Relaxed structures from a DFT study of these cases:
- N on Si's site with added H near the interface of nitrided SiO2 on 4H-SiC(11-20)
- N on Si's site near the interface of nitrided SiO2 on 4H-SiC(11-20)

They can include metastable forms and reference structures, such as a clean host or a free molecule. Learned potentials proposed many of the starting structures, and made any amorphous part.

A periodic cell (C68H4N13O60Si106, charge +2, net moment 1 μB), relaxed in r2SCAN:
251
Lattice="10.6618 0 0 0 10.0772 0 0.2082 1.0451 27.3764" pbc="T T T"
Si 2.626 0.185 0.583
C 2.717 2.146 0.561
Si 0.942 2.899 0.628
Si 8.008 0.421 0.714
Si 9.938 5.402 0.674
Si 6.19 7.835 0.706
C 6.293 9.709 0.702
Si 6.261 2.875 0.779
Si 4.578 5.305 0.772
Si 0.923 7.856 0.766
N 7.844 2.17 0.917
N 6.201 4.626 0.908
N 0.864 4.66 0.861
N 4.616 7.057 0.915
N 9.998 7.152 0.909
N 0.997 9.62 0.858
C 0.032 2.148 2.136
C 8.923 4.689 2.132
C 3.606 9.68 2.134
Si 0.061 0.261 2.163
Si 5.364 0.287 2.191
Si 3.571 2.764 2.194
Si 8.901 2.799 2.174
C 3.571 4.663 2.224
Si 1.806 5.292 2.202
Si 7.154 5.307 2.199
C 1.86 7.175 2.23
C 7.19 7.194 2.167
Si 3.632 7.774 2.201
Si 8.966 7.82 2.179
C 8.949 9.721 2.16
C 5.338 2.169 2.251
Si 2.704 0.244 3.7
Si 8.057 0.273 3.728
C 2.682 2.141 3.731
Si 0.904 2.775 3.719
Si 9.805 5.305 3.727
Si 6.282 7.823 3.732
C 0.925 9.708 3.747
C 6.272 9.714 3.735
C 8.052 2.174 3.758
Si 6.259 2.792 3.762
C 0.92 4.667 3.757
C 6.271 4.685 3.771
Si 4.479 5.296 3.759
C 4.501 7.197 3.774
C 9.813 7.206 3.763
Si 0.94 7.816 3.751
Si 0.042 0.267 5.277
Si 5.377 0.269 5.263
C 5.367 2.162 5.298
C 10.696 2.158 5.283
Si 3.583 2.777 5.271
Si 8.922 2.787 5.29
C 3.587 4.666 5.298
C 8.922 4.676 5.287
Si 1.807 5.296 5.286
Si 7.147 5.307 5.297
C 1.821 7.194 5.3
C 7.155 7.202 5.3
Si 3.597 7.824 5.28
Si 8.931 7.826 5.29
C 3.597 9.711 5.272
C 8.927 9.713 5.287
Si 2.698 0.272 6.802
Si 8.04 0.272 6.816
C 2.699 2.161 6.827
C 8.031 2.165 6.84
Si 0.919 2.784 6.818
Si 6.255 2.792 6.825
C 0.921 4.671 6.835
C 6.256 4.681 6.848
Si 4.475 5.301 6.826
Si 9.809 5.304 6.825
C 4.479 7.2 6.837
C 9.81 7.199 6.844
Si 0.922 7.825 6.818
Si 6.251 7.832 6.817
C 0.926 9.712 6.835
C 6.258 9.715 6.823
Si 3.569 7.835 8.34
Si 5.36 10.364 8.329
C 5.363 2.175 8.37
C 10.696 2.16 8.37
Si 3.58 2.791 8.365
Si 8.92 2.784 8.373
C 3.583 4.679 8.37
C 8.921 4.673 8.379
Si 1.8 5.301 8.365
Si 7.149 5.302 8.379
C 1.797 7.199 8.37
C 7.151 7.198 8.392
Si 8.927 7.829 8.371
C 3.587 9.721 8.366
C 8.923 9.713 8.37
Si 10.698 10.348 8.368
C 2.693 2.173 9.924
C 8.027 2.161 9.925
Si 0.905 2.783 9.914
Si 6.257 2.795 9.901
C 0.916 4.671 9.915
C 6.26 4.699 9.936
Si 4.476 5.304 9.891
Si 9.792 5.293 9.926
C 4.481 7.207 9.891
C 9.766 7.191 9.943
Si 0.911 7.824 9.899
Si 6.218 7.862 9.855
C 0.92 9.711 9.931
C 6.259 9.721 9.88
Si 8.048 10.349 9.902
Si 2.685 10.36 9.894
C 5.377 2.165 11.439
C 3.63 4.7 11.446
Si 1.826 5.282 11.439
C 1.836 7.193 11.41
Si 3.587 7.859 11.378
C 3.583 9.731 11.448
Si 5.345 10.355 11.363
C 10.683 2.157 11.46
Si 3.577 2.794 11.47
Si 8.888 2.751 11.489
C 8.889 4.679 11.484
Si 7.099 5.314 11.512
Si 8.931 7.85 11.501
C 8.932 9.711 11.45
Si 10.71 10.335 11.491
C 6.99 7.314 11.628
N 6.076 7.971 12.62
C 4.756 7.323 12.925
C 6.24 9.462 12.878
C 2.663 2.167 13.044
Si 0.885 2.735 13.031
Si 6.255 2.753 13.008
C 0.945 4.639 12.988
Si 4.547 5.32 12.989
Si 9.847 5.276 12.998
C 9.88 7.169 12.993
Si 1.014 7.802 12.977
Si 8.069 10.219 13.028
Si 2.69 10.363 13.018
C 7.989 2.066 13.069
C 6.292 4.661 13.069
C 0.949 9.682 13.082
N 2.146 7.094 14.148
N 5.224 2.077 14.235
N 10.583 1.985 14.332
N 3.558 4.649 14.292
Si 1.943 5.374 14.405
N 9.023 9.55 14.365
Si 5.328 10.39 14.371
Si 3.664 2.876 14.472
Si 8.989 7.793 14.52
Si 3.681 7.863 14.463
C 3.63 9.7 14.492
Si 9.001 2.718 14.579
C 9.046 4.611 14.581
Si 7.287 5.302 14.568
N 7.42 7.044 14.604
Si 10.614 10.319 14.59
H 3.133 10.037 15.412
O 6.408 10.067 15.505
O 0.997 5.169 15.726
H 8.425 2.214 15.84
O 9.765 7.086 15.787
O 4.282 7.302 15.843
O 6.478 4.76 15.85
O 3.143 2.542 15.978
Si 10.05 5.456 15.956
O 0.471 9.864 16.078
O 4.161 4.664 17.145
Si 6.458 10.005 17.113
Si 5.751 4.992 17.27
Si 3.335 3.303 17.429
O 9.585 4.988 17.419
Si 4.706 7.574 17.394
O 7.838 9.341 17.549
O 5.198 9.103 17.555
O 6.429 1.42 17.675
O 5.898 6.531 17.718
Si 0.567 9.94 17.73
O 0.408 1.415 18.11
O 1.898 3.549 18.083
O 2.003 9.416 18.248
O 6.394 3.967 18.323
O 3.469 7.322 18.392
O 4.224 2.438 18.473
O 10.117 9.099 18.562
Si 5.831 2.5 18.705
Si 0.956 2.619 19.027
Si 9.895 4.973 19.017
Si 8.559 9.242 18.998
O 0.456 5.997 19.31
Si 2.795 8.473 19.317
O 10.33 3.485 19.466
O 7.902 7.97 19.741
O 8.63 5.453 19.908
O 8.286 10.537 19.936
O 4.01 9.248 20.041
O 6.288 2.21 20.2
O 1.839 2.105 20.266
O 1.823 7.867 20.459
Si 0.682 6.764 20.728
Si 8.445 6.839 20.756
Si 7.225 1.137 20.971
O 9.917 7.391 21.196
Si 4.589 9.725 21.475
O 6.181 10.075 21.483
Si 2.377 1.79 21.746
O 3.767 0.989 21.812
O 1.05 5.698 21.893
O 7.477 6.62 22.022
O 8.067 1.939 22.1
O 1.194 0.942 22.471
O 4.298 8.547 22.542
O 2.678 3.126 22.616
O 9.695 4.099 22.624
O 7.016 4.204 22.911
Si 8.337 3.26 23.013
Si 0.192 5.135 23.152
Si 6.85 5.778 23.277
O 5.315 6.283 23.557
Si 4.943 7.856 23.848
O 10.194 6.345 23.972
O 6.391 8.517 24.07
Si 1.034 10.825 24.068
Si 2.331 3.368 24.177
O 1.215 4.515 24.229
O 10.148 10.707 24.447
O 8.591 2.776 24.548
O 1.915 9.565 24.529
O 7.699 5.962 24.657
O 1.671 2.037 24.819
O 8.891 8.244 25.048
O 7.569 10.514 25.026
O 3.609 3.743 25.083
Si 9.102 6.644 25.101
Si 8.902 1.329 25.183
O 4.016 8.202 25.15
Si 7.439 8.924 25.197
Si 2.858 9.158 25.768
Si 4.042 4.006 26.605
O 9.53 6.124 26.582
O 6.92 8.402 26.637
O 3.392 10.484 26.623
O 9.17 1.338 26.78
O 5.593 3.489 26.836
H 0.4 3.628 26.777
O 4.104 5.634 26.848
O 1.891 8.368 26.81
H 5.965 11.096 27.183

A periodic cell (C68H4N13O60Si106, charge +3), relaxed in r2SCAN:
251
Lattice="10.6618 0 0 0 10.0772 0 0.2082 1.0451 27.3764" pbc="T T T"
Si 2.633 0.181 0.565
C 2.718 2.14 0.553
Si 0.937 2.884 0.614
Si 8.018 0.413 0.703
Si 9.937 5.399 0.654
Si 0.933 7.848 0.748
Si 6.196 7.828 0.692
C 6.299 9.702 0.697
Si 6.259 2.867 0.761
Si 4.578 5.302 0.756
N 7.84 2.162 0.915
N 0.86 4.646 0.859
N 6.198 4.617 0.904
N 4.624 7.049 0.914
N 10.009 7.145 0.906
N 1.008 9.61 0.863
C 0.034 2.135 2.134
C 8.932 4.677 2.125
C 3.609 9.668 2.129
Si 0.071 0.249 2.161
Si 5.373 0.276 2.185
C 5.342 2.156 2.245
Si 3.565 2.753 2.18
Si 8.897 2.789 2.165
C 3.578 4.65 2.219
Si 1.805 5.284 2.19
Si 7.154 5.3 2.187
C 1.867 7.161 2.223
C 7.198 7.182 2.16
Si 3.641 7.765 2.193
Si 8.977 7.812 2.171
C 8.955 9.71 2.159
Si 2.72 0.227 3.702
Si 8.068 0.258 3.726
C 2.692 2.124 3.726
Si 0.902 2.759 3.714
Si 9.806 5.294 3.716
Si 6.296 7.809 3.731
C 0.933 9.69 3.749
C 6.277 9.698 3.73
C 8.058 2.159 3.754
Si 6.253 2.778 3.758
C 0.931 4.648 3.754
C 6.282 4.669 3.766
Si 4.478 5.285 3.754
C 4.51 7.181 3.771
C 9.822 7.189 3.757
Si 0.956 7.801 3.75
Si 0.06 0.245 5.285
Si 5.393 0.246 5.274
C 0.047 2.137 5.281
C 5.378 2.14 5.297
Si 3.583 2.759 5.275
Si 8.923 2.771 5.29
C 3.604 4.646 5.296
C 8.939 4.656 5.281
Si 1.812 5.28 5.287
Si 7.15 5.294 5.295
C 1.833 7.173 5.297
C 7.166 7.183 5.296
Si 3.618 7.804 5.292
Si 8.949 7.809 5.292
C 3.606 9.691 5.271
C 8.936 9.694 5.284
C 2.713 2.137 6.829
C 8.046 2.141 6.837
Si 0.927 2.764 6.826
Si 6.26 2.77 6.832
C 0.939 4.648 6.834
C 6.274 4.657 6.842
Si 4.483 5.283 6.834
Si 9.817 5.287 6.826
C 4.496 7.177 6.841
C 9.826 7.177 6.839
Si 0.945 7.803 6.832
Si 6.277 7.806 6.84
C 0.94 9.688 6.838
C 6.271 9.691 6.822
Si 2.719 10.323 6.822
Si 8.055 10.326 6.827
C 5.378 2.143 8.368
C 10.713 2.135 8.372
Si 3.594 2.765 8.38
Si 8.931 2.762 8.379
C 8.938 4.648 8.371
C 3.603 4.652 8.373
Si 1.818 5.281 8.374
Si 7.158 5.281 8.382
C 1.825 7.175 8.369
C 7.168 7.173 8.4
Si 3.603 7.806 8.374
Si 8.945 7.803 8.381
C 3.604 9.694 8.369
C 8.941 9.687 8.368
Si 5.382 10.328 8.357
Si 10.72 10.32 8.387
C 2.711 2.14 9.928
C 8.043 2.134 9.917
Si 0.928 2.76 9.924
Si 6.266 2.757 9.911
C 0.935 4.648 9.913
C 6.271 4.657 9.921
Si 4.492 5.283 9.909
Si 9.814 5.271 9.921
C 4.504 7.18 9.904
C 9.813 7.167 9.926
Si 0.953 7.798 9.918
Si 6.258 7.82 9.921
C 0.946 9.686 9.936
C 6.277 9.69 9.879
Si 2.719 10.321 9.924
Si 8.059 10.32 9.909
C 5.388 2.111 11.44
C 3.627 4.664 11.45
Si 1.837 5.265 11.45
C 1.877 7.175 11.428
C 8.952 9.69 11.441
Si 5.392 10.277 11.414
C 10.702 2.134 11.458
Si 8.913 2.74 11.478
Si 3.594 2.756 11.484
C 8.912 4.649 11.462
Si 7.13 5.275 11.48
Si 3.665 7.814 11.453
Si 8.968 7.815 11.479
C 3.609 9.695 11.465
Si 10.73 10.313 11.499
C 7.091 7.235 11.564
N 6.351 7.762 12.903
C 6.312 9.509 12.93
C 7.998 2.084 13.038
Si 0.894 2.725 13.039
Si 6.252 2.732 12.993
C 0.938 4.627 12.991
C 6.256 4.621 13.013
Si 4.515 5.283 13.009
Si 9.847 5.284 12.98
C 4.753 7.224 13.005
C 9.912 7.176 12.983
Si 1.037 7.799 12.991
Si 2.717 10.335 13.037
Si 8.08 10.257 13.007
C 2.673 2.142 13.058
C 0.962 9.682 13.095
N 7.191 7.223 14.073
N 5.244 2.072 14.249
N 2.164 7.091 14.162
N 10.559 2.012 14.334
N 3.521 4.619 14.313
N 9.012 9.593 14.338
Si 1.907 5.381 14.422
Si 7.186 5.406 14.422
Si 8.869 7.86 14.385
Si 5.371 10.378 14.404
Si 3.669 2.852 14.496
C 8.953 4.679 14.528
Si 3.712 7.829 14.508
C 3.668 9.675 14.501
Si 8.964 2.76 14.552
Si 10.606 10.334 14.596
H 3.175 10.01 15.424
O 6.405 10.047 15.571
O 0.864 5.293 15.69
O 9.397 7.101 15.729
H 8.377 2.268 15.813
O 6.436 5.055 15.789
Si 9.903 5.525 15.923
O 4.268 7.314 15.921
O 3.174 2.519 16.01
O 0.444 9.87 16.082
O 4.167 4.688 17.116
Si 5.744 5.075 17.247
Si 6.431 10.011 17.175
Si 3.354 3.327 17.442
O 9.512 5.063 17.405
Si 4.665 7.606 17.475
O 5.156 9.135 17.625
O 7.81 9.342 17.596
O 6.42 1.432 17.708
Si 0.543 9.972 17.736
O 5.854 6.571 17.828
O 0.387 1.454 18.082
O 1.902 3.578 18.062
O 6.449 3.991 18.193
O 1.977 9.453 18.261
O 3.413 7.343 18.446
O 4.251 2.518 18.521
O 10.102 9.13 18.58
Si 5.866 2.567 18.696
Si 0.936 2.661 18.996
Si 9.856 5.021 18.998
Si 8.549 9.271 19.032
O 0.418 6.043 19.306
Si 2.744 8.512 19.348
O 10.307 3.53 19.418
O 7.888 8.013 19.791
O 8.598 5.48 19.911
O 8.293 10.582 19.953
O 3.959 9.297 20.058
O 1.803 2.141 20.249
O 6.357 2.329 20.193
O 1.774 7.912 20.491
Si 0.653 6.784 20.736
Si 8.423 6.856 20.775
Si 7.228 1.2 20.966
O 9.892 7.391 21.234
O 6.153 10.153 21.448
Si 4.569 9.785 21.469
Si 2.348 1.828 21.724
O 3.747 1.047 21.816
O 1.04 5.705 21.887
O 7.453 6.627 22.037
O 8.062 1.953 22.135
O 1.178 0.964 22.456
O 4.302 8.603 22.543
O 2.633 3.167 22.599
O 9.681 4.117 22.639
O 6.999 4.212 22.947
Si 8.328 3.279 23.035
Si 0.184 5.152 23.149
Si 6.83 5.789 23.288
O 5.299 6.308 23.564
Si 4.945 7.886 23.83
O 10.188 6.364 23.972
Si 1.025 10.839 24.048
O 6.397 8.541 24.059
Si 2.309 3.386 24.163
O 1.2 4.538 24.244
O 10.142 10.714 24.442
O 1.903 9.578 24.519
O 8.592 2.796 24.575
O 7.682 5.987 24.67
O 1.662 2.049 24.81
O 3.597 3.745 25.069
Si 9.093 6.658 25.09
O 4.024 8.22 25.144
O 8.897 8.261 25.06
O 7.566 10.529 25.056
Si 8.906 1.341 25.182
Si 7.442 8.936 25.188
Si 2.856 9.166 25.743
Si 4.038 4.005 26.582
O 9.522 6.124 26.576
O 6.918 8.395 26.628
O 3.394 10.486 26.614
O 9.191 1.338 26.784
O 5.587 3.484 26.827
H 0.389 3.615 26.768
O 4.097 5.63 26.843
O 1.902 8.368 26.798
H 5.981 11.084 27.17

A periodic cell (C68H4N13O60Si106, charge -1), relaxed in r2SCAN:
251
Lattice="10.6618 0 0 0 10.0772 0 0.2082 1.0451 27.3764" pbc="T T T"
Si 2.636 0.175 0.609
C 2.723 2.136 0.567
Si 0.947 2.886 0.644
Si 8.016 0.408 0.733
Si 9.949 5.391 0.687
Si 6.199 7.821 0.726
C 6.304 9.694 0.712
Si 6.265 2.858 0.791
Si 4.587 5.291 0.787
Si 0.937 7.846 0.78
N 7.851 2.158 0.912
N 0.875 4.649 0.855
N 6.211 4.612 0.903
N 4.623 7.044 0.912
N 10.009 7.142 0.903
N 1.006 9.61 0.855
C 0.04 2.132 2.136
C 8.933 4.673 2.127
C 3.619 9.663 2.135
Si 0.076 0.243 2.18
Si 5.377 0.267 2.214
Si 3.582 2.749 2.212
Si 8.91 2.782 2.184
C 3.582 4.647 2.225
Si 1.818 5.277 2.212
Si 7.163 5.288 2.209
C 1.874 7.158 2.225
C 7.205 7.176 2.165
Si 3.647 7.757 2.22
Si 8.98 7.803 2.192
C 8.963 9.706 2.16
C 5.346 2.151 2.251
Si 2.72 0.223 3.724
Si 8.07 0.252 3.745
C 2.693 2.122 3.731
Si 0.917 2.756 3.732
Si 9.82 5.288 3.737
C 0.938 9.691 3.746
C 6.286 9.695 3.741
C 8.063 2.155 3.754
Si 6.27 2.771 3.774
C 0.934 4.649 3.752
C 6.285 4.666 3.766
Si 4.493 5.278 3.773
C 4.517 7.18 3.774
C 9.829 7.189 3.757
Si 0.958 7.798 3.766
Si 6.298 7.803 3.756
Si 0.061 0.243 5.295
Si 5.394 0.241 5.294
C 0.048 2.137 5.278
C 5.38 2.138 5.294
Si 3.598 2.754 5.287
Si 8.937 2.765 5.299
C 3.603 4.644 5.295
C 8.938 4.655 5.278
Si 1.825 5.277 5.296
Si 7.163 5.287 5.306
C 1.842 7.174 5.294
C 7.175 7.182 5.3
Si 3.622 7.8 5.307
Si 8.95 7.804 5.302
C 3.614 9.689 5.273
C 8.944 9.693 5.282
C 2.713 2.135 6.823
C 8.045 2.141 6.83
Si 0.937 2.76 6.828
Si 6.268 2.764 6.836
C 0.94 4.649 6.827
C 6.274 4.656 6.835
Si 4.495 5.28 6.84
Si 9.829 5.284 6.829
C 4.506 7.176 6.838
C 9.835 7.178 6.831
Si 0.953 7.799 6.838
C 0.947 9.689 6.832
C 6.278 9.689 6.834
Si 2.723 10.318 6.831
Si 8.055 10.323 6.831
Si 6.281 7.801 6.855
C 5.376 2.134 8.356
C 10.707 2.136 8.358
Si 3.599 2.761 8.375
Si 8.932 2.763 8.377
C 3.604 4.65 8.363
C 8.936 4.65 8.359
Si 1.829 5.281 8.372
Si 7.163 5.288 8.38
C 1.846 7.176 8.36
C 7.17 7.183 8.403
Si 3.626 7.798 8.39
Si 8.947 7.8 8.379
C 3.611 9.688 8.367
C 8.943 9.69 8.359
Si 5.386 10.318 8.38
Si 10.719 10.32 8.383
C 2.701 2.131 9.905
C 8.036 2.139 9.907
Si 0.929 2.758 9.908
Si 6.256 2.768 9.893
C 0.934 4.645 9.897
C 6.269 4.647 9.89
Si 4.495 5.285 9.911
Si 9.821 5.275 9.909
C 4.527 7.179 9.916
C 9.843 7.168 9.891
Si 0.958 7.795 9.905
C 0.945 9.686 9.924
C 6.281 9.695 9.929
Si 2.723 10.313 9.925
Si 8.057 10.326 9.903
Si 6.291 7.813 9.973
C 10.704 2.134 11.439
C 5.354 2.169 11.398
Si 3.581 2.78 11.447
C 3.607 4.649 11.42
C 8.919 4.63 11.445
Si 1.841 5.285 11.428
C 1.855 7.185 11.396
C 8.942 9.701 11.415
Si 5.371 10.364 11.434
Si 8.91 2.726 11.48
Si 7.127 5.232 11.452
C 7.201 7.126 11.514
Si 3.666 7.775 11.502
Si 9.018 7.833 11.457
C 3.614 9.698 11.46
Si 10.716 10.32 11.48
C 7.36 7.717 12.835
Si 9.863 5.277 12.947
C 9.973 7.161 12.946
N 6.217 10.01 12.915
C 2.666 2.149 13.03
C 8.013 2.074 13.03
Si 0.898 2.731 13.007
Si 6.242 2.734 12.972
C 0.94 4.629 12.972
C 6.232 4.612 12.992
Si 4.455 5.343 12.985
C 4.448 7.126 12.979
Si 1.047 7.785 12.98
Si 7.99 10.145 12.988
Si 2.707 10.34 13
C 0.952 9.682 13.071
N 7.44 7.07 14.03
N 10.58 2.011 14.317
N 5.211 2.17 14.284
N 3.476 4.63 14.316
N 1.979 7.137 14.31
Si 5.335 10.485 14.326
Si 7.223 5.324 14.374
Si 1.879 5.396 14.418
Si 3.637 7.795 14.412
Si 9.006 7.836 14.384
N 9.011 9.584 14.351
C 3.672 9.682 14.449
Si 8.978 2.738 14.501
Si 3.63 2.895 14.46
C 8.985 4.646 14.522
Si 10.595 10.343 14.543
H 3.182 10.033 15.367
O 6.366 10.06 15.497
O 0.891 5.135 15.724
O 9.605 7.097 15.739
H 8.416 2.262 15.787
O 6.459 5.081 15.774
Si 9.954 5.487 15.892
O 4.202 7.331 15.887
O 3.114 2.526 15.991
O 0.441 9.917 16.072
O 4.153 4.694 17.108
Si 6.401 10.015 17.084
Si 5.729 5.093 17.193
Si 3.333 3.332 17.388
O 9.518 5.052 17.401
Si 4.628 7.622 17.4
O 5.142 9.146 17.598
O 7.773 9.34 17.552
O 6.421 1.424 17.676
Si 0.527 9.998 17.694
O 5.812 6.585 17.8
O 0.371 1.467 18.122
O 1.914 3.594 18.096
O 6.425 4.007 18.166
O 1.951 9.487 18.274
O 3.409 7.373 18.439
O 4.236 2.51 18.473
O 10.081 9.155 18.549
Si 5.848 2.572 18.629
Si 0.944 2.677 19.005
Si 9.865 5.033 18.971
Si 8.524 9.286 18.97
O 0.421 6.065 19.298
Si 2.739 8.538 19.323
O 10.328 3.559 19.453
O 7.888 8.032 19.77
O 8.615 5.498 19.907
O 8.269 10.591 19.912
O 6.329 2.338 20.143
O 3.941 9.332 20.056
O 1.805 2.159 20.274
O 1.782 7.93 20.488
Si 0.655 6.808 20.72
Si 8.43 6.88 20.751
Si 7.211 1.225 20.915
O 9.895 7.42 21.222
O 6.147 10.181 21.437
Si 4.565 9.8 21.461
Si 2.346 1.843 21.744
O 3.744 1.054 21.845
O 1.034 5.733 21.883
O 7.463 6.651 22.022
O 8.053 1.989 22.079
O 1.175 0.98 22.474
O 4.32 8.607 22.528
O 2.643 3.176 22.624
O 9.689 4.129 22.637
O 7.008 4.239 22.923
Si 8.328 3.29 23.013
Si 0.185 5.175 23.148
Si 6.845 5.816 23.279
O 5.307 6.322 23.546
Si 4.944 7.9 23.834
O 10.181 6.381 23.966
O 6.398 8.542 24.063
Si 1.02 10.856 24.07
Si 2.314 3.406 24.192
O 1.211 4.568 24.234
O 10.131 10.729 24.436
O 8.577 2.791 24.543
O 1.909 9.602 24.529
O 7.694 5.997 24.658
O 1.638 2.078 24.818
O 7.557 10.533 25.018
O 3.6 3.754 25.091
Si 9.102 6.67 25.114
O 4.006 8.235 25.126
O 8.889 8.271 25.055
Si 8.89 1.346 25.19
Si 7.433 8.944 25.208
Si 2.851 9.183 25.774
Si 4.042 3.999 26.626
O 9.541 6.131 26.577
O 6.909 8.407 26.632
O 3.396 10.5 26.617
O 9.165 1.337 26.776
O 5.596 3.481 26.834
H 0.415 3.623 26.782
O 4.114 5.628 26.849
O 1.89 8.376 26.797
H 5.968 11.085 27.2
